{"formula": "Mg₂MnAl₃", "sg": "Cmcm", "xc": "DFT-r2SCAN", "volume [Å3/atom]": 17.2}
{"formula": "Hf₃TaFe₈", "sg": "P3m1", "xc": "DFT-r2SCAN", "volume [Å3/atom]": 14.3}